HSE06 hybrid DFT run on a Si dangling bond (backed by two O and one Si) near the interface of SiO2 on Si0.75Ge0.25(110) strained to Si, 1.4 Å into the amorphous SiO2 from interface 1, total charge +1, reaction: Si-H + H on an anion → bare Si + H2 (remark: one path at one site in one model; this method missed its lab check) finished: relative IS energy (reference: neutral dangling bond alone + H2 gas + hole at Ev of Si0.75Ge0.25) = -0.50 eV, relative TS energy (reference: neutral dangling bond alone + H2 gas + hole at Ev of Si0.75Ge0.25) = -0.06 eV, ΔE of the final state (reference: dangling bond alone at q = 0, free H2, one hole at the Si0.75Ge0.25 VBM) = -0.39 eV